compound; case; functional; remark; energy with respect to bulk rutile (P42/mnm) and gas-phase H2O at 0 K [meV per cation]
free-standing TiO2(100) thin film (rutile, P42/mnm, 6 cation layers); 2×2 surface unit cell, area 54 Å², H2O adsorbed on both sides, 8 on each; r2SCAN on r2SCAN+rVV10 geometries; "not checked against measurements; these methods wrongly put other TiO2 phases below rutile"; -278.4